Formula  Space group  System  Method  Remark  Result
bare β-Si$_{3}$N$_{4}$ (0001) surface  -  C atom (bonded to 2 F and 2 C; C-F 1.33 Å, C-C 1.57 to 1.58 Å; one of 3 alike) of intact adsorbed octafluorocyclobutane, surface coverage 0.67 nm⁻²  PBEsol ΔSCF on r2SCAN+rVV10 geometries  not checked against measurements; the surface is metastable, as it has a lower form; at best metastable, as a reacted form is lower; less sure, as electrons probably drifted into a level that the hole pulls down  core-level C 1s binding-energy shift (relative to C bonded to 2 F and 2 C in gaseous C4F8) -0.27 eV
monolayer WS$_{2}$  -  one impact of a neutral 5 eV Cl atom, polar angle 0°, impact parameter 0.49 Å relative to the outermost S and 1.42 Å relative to W 1.6 Å below the top, 0 K, depth referenced to the highest host atom (negative above)  r2SCAN molecular dynamics  one trajectory, not a mean  slab kinetic energy at 1.3 fs 0.00 eV; slab kinetic energy at 13 fs 0.00 eV; slab kinetic energy at 24.4 fs 0.00 eV; slab kinetic energy at 36.1 fs 0.10 eV; slab kinetic energy at 44.6 fs 1.26 eV; slab kinetic energy at 70.2 fs 1.87 eV
zero-bias junction of FE Hf$_{0.5}$Zr$_{0.5}$O$_{2}$(001) (Pca2_1) with Ti-terminated TiN(111) on both sides  -  8 cation planes thick, ordered alloy, rock-salt TiN strained to fit the film, abrupt single-domain model, polarization counted from cubic fluorite, with Pt in place of the metal of the electrode's first plane at its top interface, polarized toward the top interface, at the interface that the polarization points toward  r2SCAN+rVV10  not checked against measurements; an electrode reconstructed  areal density of O(film)–Pt(electrode) contacts 7.6 per nm²; smallest interatomic separation between film-side O and electrode-side Pt 2.08 Å; average O–Pt contact length (O in the film, Pt in the electrode) 2.09 Å; areal density of Zr(film)–Pt(electrode) contacts 13.9 per nm²; smallest interatomic separation between film-side Zr and electrode-side Pt 2.70 Å; average Zr–Pt contact length (Zr in the film, Pt in the electrode) 3.00 Å
β-Ga2O3  C2/m  Ge on Ga's site next to Ti on Ga's site, charge +1, spin 1/2, on the Ga site with 4 O at a mean 1.84 Å and the Ga site with 6 O at a mean 2.00 Å, about C1 symmetry, nucleus: Ga with 4 O at 1.82 to 1.88 Å, 3.32 Å from the atom with the most spin  PBEsol on HSE06 geometries  rough, as it's sensitive to the k-mesh; the isotropic part lacks core polarization  isotropic hyperfine parameter a(⁶⁹Ga) 25.1 MHz; dipolar hyperfine coupling T(⁶⁹Ga) (A∥ = A$_{iso}$ + 2T) 1.03 MHz
extra Au atom in amorphous fluorosilicate glass (SiOF) with 7% F  -  charge state -1, E$_{F}$ at midgap, averaged over the lowest-energy site of each cell  HSE06 on r2SCAN geometries  not checked against measurements; the glass is a bond-switching model  formation energy with μ_Au set to the energy of an isolated Au atom 1.48 eV
interstitial O near the interface of HfO2/SiO2 on Si(110)  -  4.0 Å into the amorphous HfO2 from interface 3, the second interface of SiO2 with HfO2, bonded to 2 Hf + 1 O at charge 0, bonded to 3 Hf at charge -2  TASK  one site in one model; one charge is only metastable; the defect moves or rebonds away from this site; its depth differs with its charge; the same calculation in HSE06 missed its lab check  trap energy E$_{T}$ − E$_{V}$ for the 0/-2 transition, referenced to the Si valence band -1.93 eV
ZrN  Fm-3m  interstitial Br, most stable site, Br takes a site of N and pushes that atom out, Br next to 4 N and 6 Zr, host N displaced off the lattice sites  r²SCAN  rough, from a coarse k-mesh  defect relaxation volume 27.9 Å^3
zirconium (Zr)  #194  tin diffusion via vacancies, substitutional on the Zr site, paired with V_Zr  PBEsol on r2SCAN geometries  the same calculation in r2SCAN missed its lab check on differences between solutes  activation energy of diffusion with equilibrium vacancies 3.03 eV; diffusion activation energy at constant vacancy concentration 0.85 eV
Ni_Ru in Ru(10$\bar{1}$1) (site depth 0.3 Å)  -  -  rev-vdW-DF2  -  Ni height above the topmost atoms of the clean surface -0.36 Å; shift of Ni from its lattice site 0.07 Å; shortest Ni–Ru distance 2.59 Å; atoms-in-molecules (AIM) charge of nickel -0.03 e; maximum host-atom displacement Δr$_{max}$ 0.05 Å
monoclinic hafnium dioxide  -  yttrium–yttrium complex ($\mathrm{Y_{Hf}}$–$\mathrm{Y_{Hf}}$), charge -1, spin 1/2, about C1 symmetry, nucleus: Hf with 7 O at 2.05 to 2.21 Å, 2.09 Å from the atom with the most spin  PBEsol on HSE06 geometries  a lower, rearranged state exists; the isotropic part lacks core polarization  ¹⁷⁷Hf isotropic hyperfine parameter a$_{iso}$ -15.7 MHz; dipolar ¹⁷⁷Hf hyperfine coupling constant T (A∥ = a$_{iso}$ + 2T) -0.41 MHz
zinc-blende aluminium phosphide  #216  boron-for-phosphorus substitution ($\mathrm{B_{P}}$), neutral charge state, spin moment 2 μ$_{B}$, defect density 1×10²⁰ cm⁻³  HSE06 (partly with r2SCAN force constants) + T-matrix and Boltzmann transport  the same calculation in r2SCAN missed its lab check; leaves out scattering by the defect's spin or reorientation; rough, as its electronic state depends on the k-points; rough, as an atom is too loosely held to be harmonic  average defect scattering rate of 1 THz phonons from mass contrast alone 0.018 ns⁻¹; average defect scattering rate of 1.5 THz phonons from mass contrast alone 0.095 ns⁻¹; average defect scattering rate of 2 THz phonons from mass contrast alone 0.32 ns⁻¹; average defect scattering rate of 3 THz phonons from mass contrast alone 2.0 ns⁻¹; average defect scattering rate of 4 THz phonons from mass contrast alone 9.3 ns⁻¹; average defect scattering rate of 6 THz phonons from mass contrast alone 29 ns⁻¹
alpha-Al2O3  R-3c  interstitial Ru, charge +3, spin 1/2, about C1 symmetry, nucleus: Al with 6 O at 1.85 to 1.99 Å, 3.37 Å from the atom with the most spin, the lower in isotropic coupling's size of 2 such  r2SCAN on HSE06 geometries  -  ²⁷Al quadrupolar coupling constant 1.42 MHz; integrated spin magnetization in the atom's Voronoi volume 0.003 electrons
hexagonal lanthanum(III) oxide  -  strontium-for-lanthanum substitution ($\mathrm{Sr_{La}}$)  HSE06  r2SCAN misplaces the host's 4f levels; the host's gap may be too narrow; not checked against measurements  E(2+/1+) - E$_{VBM}$ 0.34 eV; E$_{CBM}$ - E(2+/1+) 4.89 eV
bare anatase TiO2(101)  -  Si atom (bonded to 3 Cl and Si; one of 2 alike) of intact adsorbed Si2Cl6, coverage 0.86 per nm²  r2SCAN ΔSCF on r2SCAN+rVV10 geometries  its lab check passed, but had no case like this; at best metastable, as a reacted form is lower  binding energy E$_{b}$ of the silicon 2p3/2 level with respect to the vacuum level of the surface without adsorbates (calibrated to one measured line) 108.78 eV
amorphous mixed oxide of indium, gallium and zinc in the atomic proportions 5:1:6  -  O atom (bonded to 1 In, 1 Ga and 1 Zn; 2.78 Å from the defect) at an O vacancy holding one H (charge -1; as H on metal; the missing O was bonded to 1 In, 1 Ga and 2 Zn; nearest metals Ga at 1.5 Å, Zn at 1.9 Å, In at 2.0 Å, Zn at 2.7 Å and Zn at 2.8 Å)  r²SCAN  not checked against measurements; a learned potential made the glass; it may ionize in a larger cell; metals trap two of the electrons, and in HSE06 such forms are almost never as stable as charge +1; without the cell's charged background, about 0.2 eV higher per unit of positive charge; with the core hole its sign may differ  initial-state O 1s core-level shift (CLS) from the mean O binding energy in the defect-free film -0.19 eV; initial-state contribution to the O 1s binding energy shift, referenced to the same atom with no defect present -0.03 eV
gaseous Si(NMe2)2  -  name: bis(dimethylamido)silicon  G0W0@ωB97X-D3(BJ)//ωB97X-D3(BJ)  not checked against measurements  binding energy of occupied level 12, counted from the highest, with levels of like energy grouped 20.3 eV; binding energy of occupied level 13, counted from the highest, with levels of like energy grouped 20.9 eV; binding energy of occupied level 14, counted from the highest, with levels of like energy grouped 23.0 eV; binding energy of occupied level 15, counted from the highest, with levels of like energy grouped 27.6 eV